Calculated properties

DFT-HSE06 predicts that Cu on Ga's site in zinc-blende GaP (F-43m) (net spin 1 μB at charge -1 and 0 μB at charge -2) has a mass-weighted displacement ΔQ between charge states -1 and -2 of 1.73 amu^½ Å and a ΔR_max between charge states -1 and -2 of 0.07 Å.

DFT-HSE06 gives a defect pair of substitutional Ca on the Ga site and a H interstitial in beta-gallium oxide (C2/m) (on the Ga site with 6 O neighbours at a mean 2.00 Å, net spin 1 μB at charge +1 and 0 μB at charge 0) a mass-weighted displacement ΔQ between charge states +1 and 0 of 2.77 amu^½ Å and a ΔR_max between charge states +1 and 0 of 0.22 Å.